Simulation summary

DFT (r2SCAN) gives NaMgAs (P4/nmm, no. 129) an enthalpy of formation of -0.79 eV/atom.

DFT (r2SCAN) predicts that Ba$_{2}$LaO$_{3}$ (Immm, no. 71) has an enthalpy of formation of -2.87 eV/atom.

DFT (r2SCAN) predicts that LiSi$_{2}$N$_{3}$ (Cmc2$_{1}$, no. 36) has an enthalpy of formation of -1.32 eV/atom.

DFT (r2SCAN) gives AgHgPS$_{4}$ (Pc, no. 7) an enthalpy of formation of -0.27 eV/atom.

r2SCAN+U gives CrTiTaO$_{6}$ (P4$_{2}$nm, no. 102) an enthalpy of formation of -3.02 eV/atom.

r2SCAN+U gives RbFeMo$_{2}$O$_{8}$ (P$\bar{3}$m1, no. 164) an enthalpy of formation of -1.98 eV/atom.

r2SCAN+rVV10 gives Pt$_{2}$SnSe$_{6}$ (C2/m, no. 12) an enthalpy of formation of -0.46 eV/atom.

DFT (r2SCAN) predicts that BaTi(AsO$_{4}$)$_{2}$ (C2/m, no. 12) has an enthalpy of formation of -2.29 eV/atom.

DFT (r2SCAN) gives fcc ScH$_{2}$ an enthalpy of formation of -0.75 eV/atom. Experiment gives ScH2 (Fm-3m) a formation enthalpy of -48 kcal/mol, or -0.694 eV/atom (from dissociation pressures).

r2SCAN+rVV10 gives Cs$_{3}$Tb$_{2}$Br$_{9}$ (R$\bar{3}$c, no. 167) an enthalpy of formation of -2.17 eV/atom.

DFT (r2SCAN) gives BiCuS (P1, no. 1) an enthalpy of formation of -0.17 eV/atom.

r2SCAN+U predicts that Cu3NiF6 (P-1) has an enthalpy of formation of -1.62 eV/atom.

DFT (r2SCAN) predicts that Fe2C2N3H3F5 (C2/c) has an enthalpy of formation of -1.21 eV/atom.

r2SCAN+U gives AlWO4 (Cmmm) an enthalpy of formation of -2.67 eV/atom.

r2SCAN+rVV10 gives Sr$_{3}$SeS$_{2}$ (P$\bar{3}$m1, no. 164) an enthalpy of formation of -2.45 eV/atom.

r2SCAN+U gives MnNbO$_{3}$ (P$\bar{1}$, no. 2) an enthalpy of formation of -2.54 eV/atom.